- CuMgSe2 [P-6m2]: PBE+D3(BJ) formation energy -0.44 eV per atom
- HgZn5S6 [Pm], at the lattice parameters of HgZn5Se6: DFT-r2SCAN calculated band gap 1.32 eV
- MoSSe [P-3m1]: GFN1-xTB (tight binding) (remark: doubtful: it relaxed to a cell whose proportions differ from the given one's by over 8%) volume 19.0 Å³ per atom
- indium (In) [P63/mmc]: DFT-PBEsol lowest optical phonon at the zone centre (negative if imaginary) 14.34 cm⁻¹